Simulation summary

crystal, symmetry, theory, calculated band gap [eV]
SnW3S7Te, No. 156, HSE06+D3(BJ), 0.42
ordered In0.8Al0.1Ga0.1As, No. 8, HSE06 hybrid DFT, 0.65